zirconium nitride (space group Fm-3m), interstitial carbon, most stable site, C takes a site of N and pushes that atom out, C next to 1 N, host N displaced off the lattice sites | r2SCAN | shortest C-N distance: 1.44 Å | distance of C from the nearest ideal N site (a vacated one): 0.00 Å
tantalum nitride (space group P-6m2), interstitial carbon, most stable site, C takes a site of N and pushes that atom out, C next to 1 N, host N displaced off the lattice sites | r2SCAN | shortest C-N distance: 1.28 Å | distance of C from the nearest ideal N site (a vacated one): 0.61 Å